| Formula | Space group | System | Functional | Remark | Result |
|---|---|---|---|---|---|
| Rb4BeP2 | - | (11-20) slab, approximately 9 Å thick, indexed in the ordered unit cell, with Cd on the outermost Be sites | HSEsol | - | calculated smallest direct gap 0.866 eV |
| potassium hexabromoiridate(IV) | #225 | (111) facet, film 5.9 angstroms in thickness | DFT (LDA) | doubtful: it includes the strain energy of another functional's geometry | surface energy 0.16 J/m2 |
| ordered AlP0.5As0.5 | #31 | (100) facet, film 7.9 angstroms in thickness | DFT (r2SCAN) | - | electron affinity 3.76 eV |
| PdNi2B | #63 | - | HSE03 | - | calculated band gap 0.00 eV |
| Cd2Sn2P3Sb | #5 | - | HSEsol | - | calculated widest gap near the Fermi level 0.828 eV; calculated gap between filled and empty levels 0.828 eV |
| Ga4AlAsSb4 | #8 | - | MS-PBEl | - | density of states within about 0.4 eV of the Fermi level 0.046 states/eV per atom |
| BaSrPt | #216 | Au on the Pt site, 1 in every 8 substituted | DFT (r2SCAN) | doubtful | substitution energy 0.52 eV |
| Hf2C | #166 | (11-20) facet, film 8.2 angstroms in thickness | PET-OMAD-S (machine-learned potential) | - | surface energy 2.58 J/m2 |
| La2YScO6 | #146 | Ti on the La site (site 2 of 2), 1 in every 6 substituted | DFT (r2SCAN) | - | substitution energy 1.32 eV |
| NbNiSi | #74 | neutral missing Ni atom, pure-element reservoirs, 36-atom supercell | r2SCAN+rVV10 | - | defect formation energy 2.34 eV |
| Ti6CoSe2 | P-62m | (10-10) surface, 11.9 Å film | DFT (r2SCAN) | - | net moment 0.22 μB/atom |
| TiAg4 | #87 | - | SevenNet-l3i5 (machine-learned potential) | - | lowest optical phonon at the zone centre (negative if imaginary) 96.75 cm⁻¹ |